Computed values

We ran DFT-PBEsol on the (1 0 0) monoclinic Sr2Ag2In surface in C2/c, monoclinic (10.2-Å-thick slab) and found that its surface energy per unit area is 0.62 J/m².
We ran DFT (r2SCAN) on the (1 0 0) orthorhombic BaMgSnAs2 surface in Cmc2_1, orthorhombic (9.1-Å-thick slab) and found that its electron affinity χ is 2.55 eV.
When a neutral Nb self-interstitial in trigonal AlNbCN in P3m1, trigonal (cell size N_atoms = 36) is calculated with DFT-PBEsol, the density of states N(E) averaged over approximately EF ± 0.4 eV is 0.270 states/eV per atom.
We ran DFT (r2SCAN) on hexagonal ThIrAl in P-62m, hexagonal and found that its atomic volume is 20.6 A^3/atom.